Computed values

Ga3AsTeSe2 (space group Cm), (310) surface
functional: r2SCAN+rVV10
surface energy: 0.62 J/m²

LuCo<sub>3</sub>Be<sub>2</sub> intermetallic (space group P6/mmm), (11-21)-oriented surface
functional: DFT-PBEsol
surface energy: 2.45 J/m²

In3Te2 (space group R-3m), (01-18) surface
functional: DFT-r2SCAN
surface energy: 0.25 J/m²

RhPdSn intermetallic (space group Pnma), (0 1 0)-oriented surface
functional: DFT-r2SCAN
surface energy: 1.46 J/m²

Co<sub>13</sub>Ir<sub>2</sub> intermetallic (space group P-1), (2 1 2)-oriented surface
functional: DFT-r2SCAN
surface energy: 2.28 J/m²

TiWCu (space group P4/nmm), (001) surface
functional: DFT-r2SCAN
surface energy: 2.14 J/m²

SbP<sub>2</sub>O<sub>7</sub>(1 1 0) surface (space group P2<sub>1</sub>/c)
functional: DFT-r2SCAN
remark: perhaps lowered by a distortion
surface energy: 0.95 J/m²

zinc-blende magnesium sulfide(1 1 0) surface
functional: DFT-r2SCAN
surface energy: 0.67 J/m²

SrMgIn<sub>2</sub> intermetallic (space group Cmcm), (1 3 0)-oriented surface
functional: r2SCAN+rVV10
surface energy: 0.73 J/m²

InAsSe(2 0 1) surface (space group Pnma)
functional: r2SCAN+rVV10
remark: may be polar
surface energy: 0.61 J/m²

ordered Ga<sub>0.25</sub>Al<sub>0.75</sub>N(1 0 -1) surface (space group Cm)
functional: DFT-r2SCAN
surface energy: 2.28 J/m²

Rb<sub>2</sub>Cd<sub>2</sub>Si<sub>2</sub>O<sub>7</sub>(10-10) surface (space group P-31m)
functional: r2SCAN+rVV10
surface energy: 0.77 J/m²

RbCeTe<sub>2</sub> (rubidium cerium telluride) (space group R-3m), (10-17)-oriented surface
functional: r2SCAN+rVV10
surface energy: 0.43 J/m²

Bi<sub>2</sub>GeSe<sub>4</sub>(10-14) surface (space group R3m)
functional: r2SCAN+rVV10
remark: may be polar
surface energy: 0.50 J/m²

molybdenum digermanide(1 0 2) surface (space group Pnma)
functional: DFT-r2SCAN
surface energy: 1.62 J/m²

CaGe2 (space group P63mc), (10-12) surface
functional: DFT-r2SCAN
surface energy: 0.87 J/m²

TaFeB (tantalum iron boride) (space group P-62m), (21-31)-oriented surface
functional: DFT-r2SCAN
surface energy: 3.51 J/m²

Sr3Cu2O4Cl2 (space group I4/mmm), (001) surface
functional: DFT-r2SCAN
surface energy: 0.12 J/m²

Pd<sub>4</sub>Cu<sub>3</sub>Al<sub>2</sub> intermetallic (space group I4/mmm), (1 1 2)-oriented surface
functional: DFT-PBEsol
surface energy: 1.68 J/m²

ordered CuBTe<sub>0.5</sub>S<sub>1.5</sub>(1 0 1) surface (space group C2)
functional: DFT-r2SCAN
surface energy: 0.35 J/m²

Sr<sub>3</sub>Bi<sub>2</sub>O (strontium bismuth oxide) (space group Cmcm), (1 3 0)-oriented surface
functional: r2SCAN+rVV10
surface energy: 0.60 J/m²

CuNbO3 (space group C2/m), (010) surface
functional: r2SCAN+U
surface energy: 0.82 J/m²

Sm3MnAlS7 (space group P63), (10-10) surface
functional: DFT-r2SCAN
surface energy: 0.74 J/m²

SrCd<sub>2</sub>In intermetallic (space group Amm2), (1 0 4)-oriented surface
functional: DFT-r2SCAN
surface energy: 0.70 J/m²